At the HSE06 level, substitutional iridium on the magnesium site in normal spinel Al₂MgO₄ (remark: spin-orbit coupling matters here, and is left out; less sure for a partly filled d or f shell; the host's gap may be too narrow) shows an ε(0/-2) − Ev of 5.60 eV, an Ec − ε(0/-2) of 1.58 eV, an ε(-2/-3) − Ev of 6.43 eV and an Ec − ε(-2/-3) of 0.75 eV.
At the G0W0 from r2SCAN + r2SCAN+rVV10 relaxation energies level, substitutional lead on the aluminum site in ordered AlSb₀.₇₅As₀.₂₅ (space group P4̄3m, No. 215) (ordered alloy) (remark: spin-orbit coupling matters here, and is left out; a charge may not be stable; not converged with the cell's size; not checked against measurements) shows an ε(0/-1) − Ev of 1.41 eV.
At the DD-RSH-CAM level, Gd on Li's site in ferroelectric LiNbO3 (space group R3c) (remark: 4f levels left out) shows an ε(+2/+1) − Ev of 5.10 eV and an Ec − ε(+2/+1) of 1.09 eV.
At the HISS level, In on Ge's site next to In on Ge's site in diamond-cubic Ge (space group Fd-3m) (net spin 1 μB at charge -1 and 0 μB at charge -2) (remark: the pair isn't bound at some charges; this method missed its lab check) shows an ε(-1/-2) − Ev of 0.74 eV and an Ec − ε(-1/-2) of 0.32 eV.
According to DD-r2SCAN, substitutional mercury on the magnesium site in MgO (spin magnetic moments of 1 and 0 μB in charge states +1 and 0, respectively) has an ε(+1/0) − Ev of 1.89 eV and an Ec − ε(+1/0) of 6.74 eV.
At the r2SCAN level, Cu on Ga's site in zinc-blende GaSb (space group F-43m) (in its lowest form at each charge) (remark: not checked against measurements) shows an ε(-1/-2) − Ev of 0.14 eV, a ∂(ε(-1/-2) − E_VBM)/∂P of 5 meV/GPa and a pressure coefficient of the energy separation from the (-1/-2) level up to the CBM of 136 meV/GPa.
At the r2SCAN level, substitutional gallium on the zirconium site in m-O₂Zr (spin magnetic moments of 1 and 0 μB in charge states 0 and -1, respectively) (remark: the same atoms are lower as another defect; this method missed its lab check) shows an ε(0/-1) − Ev of 0.15 eV and an Ec − ε(0/-1) of 4.00 eV.
At the HSE06 level, Ta on Cd's site in zinc-blende CdTe (space group F-43m) (net spin 0 μB at charge +3 and 1 μB at charge +2) shows an ε(+3/+2) − Ev of 0.21 eV and an Ec − ε(+3/+2) of 1.31 eV.
At the HSE06 level, substitutional calcium on the gallium site paired with substitutional beryllium on the gallium site in GaN (spin magnetic moments of 0 and 1 μB in charge states 0 and -1, respectively) shows an ε(0/-1) − Ev of 0.84 eV and an Ec − ε(0/-1) of 2.38 eV.
According to DD-r2SCAN, a hydrogen interstitial defect paired with a substitutional silver dopant in Si (ground-state structure at each charge state q) (remark: the spin is unsure) has an ε(0/-1) − Ev of 0.75 eV, a ∂(ε(0/-1) − E_VBM)/∂P of -29 meV/GPa and a pressure coefficient of the energy separation from the (0/-1) level up to the CBM of 12 meV/GPa.
At the r2SCAN+rVV10 with spin–orbit coupling level, an adatom of Sb on free-standing monolayer 1T-ZrS2 (remark: such values missed their lab check) shows an ε(+2/+1) − Ev of 0.61 eV, an Ec − ε(+2/+1) of 0.89 eV, a (+2/+1) transition level referenced to vacuum of -6.15 eV, an ε(+1/0) − Ev of 1.18 eV, an Ec − ε(+1/0) of 0.32 eV and a (+1/0) transition level referenced to vacuum of -5.58 eV.
According to r2SCAN, substitutional lanthanum on the hafnium site paired with substitutional carbon on the oxygen site in monoclinic HfO₂ (space group P2₁/c, No. 14) (ground-state structure at each charge state q) (remark: not checked against measurements) has an ε(0/-1) − Ev of 2.50 eV, a ∂(ε(0/-1) − E_VBM)/∂P of -4 meV/GPa and a pressure coefficient of the energy separation from the (0/-1) level up to the CBM of 10 meV/GPa.